First-principles data

Within DFT-r2SCAN, neutral V$_{\mathrm{Y}}$ in Sr$_2$YAgSe$_4$ (P2/m, #10) (32-atom cell) (remark: doubtful: the moment doesn't fit the electron count, so bands are partly filled on this k-mesh) is found to have a M$_{tot}$ per cell of 2.136 μ_B and a largest atomic spin magnetic moment of 0.201 μ_B.
Within N12, Cu$_{\mathrm{Ir}}$ in MoIr$_3$ (P6$_3$/mmc, #194) (1 in 18) (remark: doubtful: it includes the strain energy of another functional's geometry) is found to have a substitution energy of 1.04 eV.
Na$_{\mathrm{Mg}}$ in Mg$_2$ZrO$_4$ (I4$_1$/amd, #141) (1 in 8) was studied in PET-OMat-S (machine-learned potential), where its substitution energy equals 4.19 eV.
Mg$_3$IrZn$_8$ (P3m1, #156) was studied in vdW-DF, where its D(E) averaged from about 0.4 eV below to about 0.4 eV above E$_F$ equals 0.262 states/eV per atom.
Within DFT-r2SCAN, a (100)-oriented surface of HfNi$_2$Cu (I4/mmm, #139) (5.6 Å film) is found to have a D(E) averaged from about 0.2 eV below to about 0.2 eV above E$_F$ of 0.894 states/eV per atom.
Neutral N$_{\mathrm{i}}$ in Ca$_5$Sn$_2$Sb (I4/mcm, #140) (32-atom cell, from the pure elements) was studied in SevenNet-0 (machine-learned potential), where its energy of formation equals -1.25 eV.
Within HSEsol+SOC, PdTl$_2$ (I4/mcm, #140) is found to have a D(E) averaged from about 0.2 eV below to about 0.2 eV above E$_F$ of 0.356 states/eV per atom.
Within DFT-r2SCAN, a (110)-oriented surface of chalcopyrite BeGeN$_2$ (7.4 Å film) is found to have an IP of 6.07 eV.
Mn substituting for In in rock-salt InAs (Fm-3m) (1 in 16) was studied in DFT-PBEsol, where its D(E) averaged from about 0.4 eV below to about 0.4 eV above E$_F$ equals 0.499 states/eV per atom, its DOS spin polarization near E$_F$ equals 1.34 % and its largest atomic spin magnetic moment equals 2.805 μ_B.
Within DFT-PBEsol, P$_{\mathrm{O}}$ (next to 2 Ni) in LTO La$_2$NiO$_4$ (12.5% P) is found to have an a of 6.169 Å, a b lattice parameter of 13.27 Å, a lattice constant c of 5.076 Å, an average distance from the dopant site to its 2 nearest neighbors of 2.066 Å and a ΔV$_{atom}$/V$_{atom}$ of 14.58 %.
A (010)-oriented surface of BaAgBiSe$_3$ (P2$_1$/m, #11) (6.4 Å film) was studied in HISS, where its IP equals 5.23 eV.
Ru2Pt2NiAl5 (P4/mmm) was studied in DFT-PBEsol (remark: doubtful), where its D(E) averaged from about 0.2 eV below to about 0.2 eV above E$_F$ equals 0.431 states/eV per atom.